First-principles data

| compound | symmetry | theory | formation energy per atom [eV per atom] |
|---|---|---|---|
| Ca₃In₂O₆ | I4/mmm | MACE-MPA-0+D3(BJ) (machine-learned potential) | -2.4 |